Calculated properties

When the (100) surface of Mg3Al4Mo(HPO4)4(PO4)4·8H2O in P1 is calculated with r2SCAN (remark: may be polar), the surface energy is 0.69 J/m2. We ran r2SCAN on the (010) surface of orthorhombic VScO4 in Cmcm and found that its surface energy is 0.79 J/m2. We ran r2SCAN on the (114) surface of VBe4 in I4/mmm and found that its surface energy is 2.46 J/m2. We ran r2SCAN on the (10-12) surface of hexagonal BeHfB in P63/mmc and found that its surface energy is 2.68 J/m2. We ran LDA on the (21-2) surface of triclinic Ga3Ca3N5 in P-1 and found that its surface energy is 1.23 J/m2. We ran PBEsol on the (21-31) surface of hexagonal Al5Ba in P6/mmm and found that its surface energy is 0.89 J/m2. We ran r²SCAN+rVV10 on the (10-12) surface of Y3GeS2 in P-3m1 and found that its surface energy is 0.89 J/m2. When the (100) surface of cubic Zn3Hf3O in Fd-3m is calculated with r²SCAN+rVV10, the surface energy is 2.02 J/m2. We ran r2SCAN on the (2-12) surface of triclinic Hf7PdBaO16 in P1 (remark: may be polar) and found that its surface energy is 0.95 J/m2. We ran r²SCAN+rVV10 on the (100) surface of orthorhombic BaIBr in Pnma and found that its surface energy is 0.37 J/m2. When the (0001) surface of Ni3N in P6322 (no spin) is calculated with r2SCAN, the surface energy is 2.01 J/m2. When the (30-1) surface of monoclinic Cu2Sc5 in C2/c is calculated with r2SCAN, the surface energy is 1.43 J/m2.